Crystal; Symmetry; Case; Method; Remark; Result
diamond cubic Si; Fd-3m; Au on Si's site next to Se on Si's site, charge +1, spin 1, about C3v symmetry, nucleus: Si with 4 Si at 2.35 to 2.36 Å, 5.84 Å from the atom with the most spin, mean of 3 alike; PBEsol on HSE06 geometries; "the ground state is unsure; the isotropic part lacks core polarization"; "²⁹Si Fermi contact term -5.31 MHz; anisotropic part b of the silicon-29 hyperfine interaction (where A∥ = a + 2b) -1.47 MHz"
amorphous 3:2:1 indium-gallium-zinc oxide; -; "O atom (bonded to 2 In and 1 Ga; 3.32 Å from the defect) at an O vacancy holding one H (charge -1; as H on metal; the missing O was bonded to 1 In, 1 Ga and 2 Zn; nearest metals Ga at 1.8 Å, Zn at 2.1 Å, In at 2.4 Å, Zn at 2.7 Å and Ga at 3.2 Å)"; DFT (r2SCAN); "not checked against measurements; a learned potential made the glass; it may ionize in a larger cell; metals trap two of the electrons, and in HSE06 such forms are almost never as stable as charge +1; without the cell's charged background, about 0.2 eV higher per unit of positive charge; with the core hole its sign may differ"; "initial-state O 1s core-level binding energy shift relative to the O average in the defect-free film -0.06 eV; initial-state contribution to the O 1s binding energy shift, referenced to the same atom with no defect present 0.00 eV"